Computed values

[r²SCAN+rVV10] alpha-cristobalite SiO2 (101) surface, single silanol coverage 4.9 /nm², reaction O-MoCl4* + SiH4 → O-MoHCl3* + SiH3Cl (ligand swap with a co-reactant; following O-H* + MoCl5 → O-MoCl4* + HCl; the grafted Mo is bonded to one O of the surface), 1.63 nm² supercell (remark: not checked against measurements): binding energy before reaction (negative if bound) = -0.16 eV, reaction energy with both reactants and products at infinite separation = 0.13 eV, energy of the adsorbed products relative to the separated reactants, before desorption = -0.35 eV, E_des of the gaseous product = 0.48 eV
[LAK ΔSCF on r²SCAN geometries] amorphous InGaZnO4 of low density (4.75 g/cm³), metal with a share of the trapped electrons at an O vacancy (charge 0) (remark: not checked against measurements; a learned potential made the glass; some sites aren't minima in HSE06; some sites include a lasting rearrangement of the glass): Ga 2p binding energy minus its mean value in the defect-free film (averaged over 16 Ga sites) = -0.45 eV, Ga 2p CLS (min. of 16 Ga sites, site BE minus average Ga BE in the defect-free film) = -0.92 eV, highest Ga 2p core-level shift among 16 Ga sites, relative to the mean Ga 2p binding energy of the defect-free film = -0.03 eV, site-to-site variation (1σ) in the Ga 2p core-level shift across the 16 sites where the atom in question is Ga = 0.31 eV, In 3d binding energy minus its mean value in the defect-free film (averaged over 32 In sites) = -0.23 eV, In 3d CLS (min. of 32 In sites, site BE minus average In BE in the defect-free film) = -1.03 eV